Task: estimate the r2SCAN+rVV10 result for Ba<sub>2</sub>BiEu<sub>2</sub>OSb (I4mm, tetragonal).
Answer: number of electrons in occupied 6s states per Bi atom 1.7, band center ε_6s − E<sub>F</sub> of occupied Bi states -10.64 eV, number of electrons in occupied 6p states per Bi atom 4.3, band center ε_6p − E<sub>F</sub> of occupied Bi states -2.13 eV, number of electrons in occupied 5s states per Sb atom 1.6 and band center ε_5s − E<sub>F</sub> of occupied Sb states -9.07 eV

Q: What does r2SCAN give for GeNiZr<sub>4</sub> (P4/mcc, tetragonal)?
A: The number of electrons in occupied 4d states per Zr atom is 3.1, the band center ε_4d − E<sub>F</sub> of occupied Zr states is -1.47 eV, the number of electrons in occupied 3d states per Ni atom is 8.8, the band center ε_3d − E<sub>F</sub> of occupied Ni states is -2.35 eV, the number of electrons in occupied 4s states per Ge atom is 1.3 and the band center ε_4s − E<sub>F</sub> of occupied Ge states is -8.86 eV.

Q: What does r2SCAN+U+rVV10 give for CuSn(NH3)2(OH)6 (P-1)?
A: The number of electrons in occupied 5s states per Sn atom is 0.7, the occupied Sn 5s band centre relative to the VBM is -7.22 eV, the number of electrons in occupied 5p states per Sn atom is 1.0, the occupied Sn 5p band centre relative to the VBM is -4.60 eV, the number of electrons in occupied 2p states per O atom is 5.1 and the occupied O 2p band centre relative to the VBM is -3.10 eV.

Task: estimate the r2SCAN result for NiRhY<sub>2</sub> (P2<sub>1</sub>/m, monoclinic).
Answer: number of electrons in occupied 4d states per Y atom 2.0, band center ε_4d − E<sub>F</sub> of occupied Y states -2.20 eV, number of electrons in occupied 3d states per Ni atom 8.9, band center ε_3d − E<sub>F</sub> of occupied Ni states -1.70 eV, number of electrons in occupied 4d states per Rh atom 8.5 and band center ε_4d − E<sub>F</sub> of occupied Rh states -2.56 eV

Q: What does r2SCAN give for SeZr<sub>2</sub> (P6<sub>3</sub>/mmc, hexagonal)?
A: The number of electrons in occupied 4d states per Zr atom is 3.0, the band center ε_4d − E<sub>F</sub> of occupied Zr states is -2.09 eV, the number of electrons in occupied 4p states per Se atom is 4.5 and the band center ε_4p − E<sub>F</sub> of occupied Se states is -5.04 eV.

Q: What does r2SCAN give for BiCoSc<sub>3</sub> (P2<sub>1</sub>/m, monoclinic)?
A: The number of electrons in occupied 6p states per Bi atom is 4.1 and the band center ε_6p − E<sub>F</sub> of occupied Bi states is -3.00 eV.

Task: estimate the r2SCAN result for NbPZr (Pnma, orthorhombic).
Answer: number of electrons in occupied 4d states per Zr atom 3.1, band center ε_4d − E<sub>F</sub> of occupied Zr states -2.57 eV, number of electrons in occupied 4d states per Nb atom 4.4, band center ε_4d − E<sub>F</sub> of occupied Nb states -2.61 eV, number of electrons in occupied 3p states per P atom 3.6 and band center ε_3p − E<sub>F</sub> of occupied P states -4.71 eV

Task: estimate the r2SCAN+rVV10 result for Tc(CO)3(OH)·H2O (I-4).
Answer: number of electrons in occupied 2p states per O atom 4.7 and occupied O 2p band centre relative to the VBM -5.08 eV

Q: What does r2SCAN+rVV10 give for CeLi<sub>3</sub>Sc<sub>2</sub>Te<sub>6</sub> (C2/m, monoclinic)?
A: The number of electrons in occupied 5d states per Ce atom is 1.9, the number of electrons in occupied 4f states per Ce atom is 1.3, the occupied Ce 4f band centre relative to the VBM is -0.17 eV, the number of electrons in occupied 3d states per Sc atom is 1.6, the occupied Sc 3d band centre relative to the VBM is -2.60 eV and the number of electrons in occupied 5s states per Te atom is 1.7.

Q: What does r2SCAN+rVV10 give for K3Hg2Cl7 (I4/mmm)?
A: The number of electrons in occupied 3p states per K atom is 6.0, the occupied K 3p band centre relative to the VBM is -12.51 eV, the number of electrons in occupied 5d states per Hg atom is 10, the occupied Hg 5d band centre relative to the VBM is -5.72 eV, the number of electrons in occupied 3p states per Cl atom is 5.7 and the occupied Cl 3p band centre relative to the VBM is -1.91 eV.

Q: What does r2SCAN give for BiGaO<sub>5</sub>Sr<sub>2</sub> (Cmc2<sub>1</sub>, orthorhombic)?
A: The number of electrons in occupied 4p states per Ga atom is 0.8, the occupied Ga 4p band centre relative to the VBM is -3.74 eV, the number of electrons in occupied 2p states per O atom is 5.1 and the occupied O 2p band centre relative to the VBM is -2.37 eV.

Task: estimate the r2SCAN result for Ti4Ta2C3S3 (C2/c).
Answer: number of electrons in occupied 3p states per S atom 4.6 and band center ε_3p − E<sub>F</sub> of occupied S states -5.59 eV